Computed values

- CaMgRh2Ge2 (C2/m), neutral Mg vacancy, 24-atom cell: PBEsol density of states N(E) averaged over approximately E_F ± 0.4 eV 0.469 states/eV per atom
- L21 MnFe2Si: LDA density of states N(E) averaged over approximately E_F ± 0.4 eV 0.901 states/eV per atom, spin polarization around the Fermi energy 77.82 %, highest spin moment of any atom 2.333 Bohr magnetons
- LaIrSbO6 (P312), neutral F interstitial, 27-atom cell: HSE06 density of states N(E) averaged over approximately E_F ± 0.4 eV 0.133 states/eV per atom, spin polarization around the Fermi energy -86.54 %, total magnetic moment per cell 4 Bohr magnetons, highest spin moment of any atom 0.949 Bohr magnetons
- corundum-type V2O3 (R-3c), C substituting for O, 1 in 24: PBEsol (remark: doubtful: the cell isn't fully relaxed) density of states N(E) averaged over approximately E_F ± 0.4 eV 0.548 states/eV per atom, spin polarization around the Fermi energy 29.14 %, total magnetic moment per cell 15.73 Bohr magnetons, highest spin moment of any atom 0.959 Bohr magnetons
- In2Au4BiSb (Pmm2): r2SCAN density of states N(E) averaged over approximately E_F ± 0.4 eV 0.366 states/eV per atom, mixing energy relative to InAu2Bi and InAu2Sb in the Pmma structure -3.459 meV/atom
- IrIn3 (Cmcm), neutral V_In (12-fold site), 24-atom supercell: HSE06 density of states N(E) averaged over approximately E_F ± 0.4 eV 0.341 states/eV per atom
- TaW3N4 (Pmm2): SCAN+rVV10 density of states N(E) averaged over approximately E_F ± 0.4 eV 0.427 states/eV per atom
- Fe4Ir7Ni (P-3m1): PBEsol density of states N(E) averaged over approximately E_F ± 0.4 eV 1.157 states/eV per atom, spin polarization around the Fermi energy 7.57 %, highest spin moment of any atom 2.297 Bohr magnetons
- Sr3ZrAl2O9 (P-3m1), Sn_Al, 1 in every 4 substituted: PBEsol density of states N(E) averaged over approximately E_F ± 0.4 eV 0.535 states/eV per atom
- ZrMn6AlSn5 (P-6m2), neutral Al-on-Sn antisite (site 3 of 4), 39-atom cell: SOGGA density of states N(E) averaged over approximately E_F ± 0.4 eV 0.656 states/eV per atom, spin polarization around the Fermi energy 5.24 %, highest spin moment of any atom 2.215 Bohr magnetons
- Ta4Nb3W3 (Amm2): r2SCAN density of states N(E) averaged over approximately E_F ± 0.4 eV 0.967 states/eV per atom
- δ-Pd2Al3 (P-3m1), Ni substituting for Al (11-fold site), 1 in 27: optB86b-vdW density of states N(E) averaged over approximately E_F ± 0.4 eV 0.300 states/eV per atom
- In4GeS3 (I4/mmm): HISS (remark: doubtful) density of states N(E) averaged over approximately E_F ± 0.4 eV 0.215 states/eV per atom
- In2GeGa2Te5 (Cm): r2SCAN+SOC density of states N(E) averaged over approximately E_F ± 0.4 eV 0.334 states/eV per atom
- CaRh2 (Fd-3m), Cd substituting for Ca, 1 in 8: PBEsol density of states N(E) averaged over approximately E_F ± 0.4 eV 1.036 states/eV per atom
- MgPtNiAl (F-43m): WC density of states N(E) averaged over approximately E_F ± 0.4 eV 0.491 states/eV per atom